Na2LiN3O6 (Imm2) by LDA (remark: doubtful: it includes the strain energy of another functional's geometry) => excess enthalpy over a mechanical mixture of Imm2 NaNO2 and Imm2 LiNO2 11.84 meV/atom